Simulation summary

Sr3CdZn5O9 (No. 9) | DFT-PBEsol | volume: 14 Å³ per atom
Na2MgSiS4 (Pmn21) | DFT-PBEsol | density: 2.00 g/cm³
Zr3CuAl5 (No. 164) | DFT-r2SCAN | computed band gap: 0.0 eV
Li2Mg2In (R-3m), wavelength: 300, thickness: 10 | DFT-PBEsol | least plasma energy over polarisations: 4.65 eV | ratio of the second-greatest to the greatest of the three principal plasma energies: 1 | reflectance at 300 nm: 79 % | plasmonic quality −ε1/ε2 at 300 nm: 2.71 | lightness L*: 89 | redness a*: -3
ordered Cs0.5Rb0.5Cl (No. 225) | Pollmann-Büttner model on r2SCAN+rVV10, with the ions' screening | binding energy of the direct exciton with the ions' screening: 0.3586 eV | radius of the direct exciton with the ions' screening: 5.1 Å
TaWSi4 (No. 123) | rev-vdW-DF2 | net moment: 0.0 μB per atom
Ca(IO3)(OH) (No. 1) | r2SCAN+rVV10 | density: 3.93 g/cm³ | energy above competing phases: 71 meV/atom | cohesive energy: 3.93 eV/atom
TcOsAl2 (No. 129) | DFT-PBEsol | volume: 14 Å³ per atom
SiAsBr (No. 11) | rev-vdW-DF2 | net moment: 0.0 μB per atom
Na3YBi2 (No. 164) | r2SCAN+rVV10 | mean electron mass: 0.56 electron masses
CaMnZnP2 (No. 156) | DFT-r2SCAN | largest atomic moment: 3.88 μB | magnetisation: 0.00 T | lead of parallel spins over the best other order: -204 meV per magnetic atom
BaCo2Ga9 (No. 191) | DFT-r2SCAN | energy of formation: -0.3 eV per atom